First-principles data

Within DD-r²SCAN, antisite C on the Si sublattice neighboring a P dopant on a Si site in 4H-SiC (lowest-energy configuration for each charge state) (remark: not checked against measurements) is found to have a V$_{rel}$ (q = -1, E$_F$ = VBM) of -6.7 Å3, a relaxation volume in charge state -1 with the Fermi level at the conduction band minimum of -7.2 Å3, a linear strain dependence of the formation energy under in-plane biaxial tension on (001), defect charge -1, Fermi level pinned at the valence band edge of 137 meV/%, a minimum ∂E$_{form}$/∂ε over orientations, uniaxial tension along [100] with lateral relaxation, charge state -1, Fermi level at E$_v$ of -20 meV/% and a strain coefficient of the formation energy (tension positive) for uniaxial loading along [100] with free lateral relaxation, most positive over orientations, charge -1, Fermi level at E$_V$ of 176 meV/%.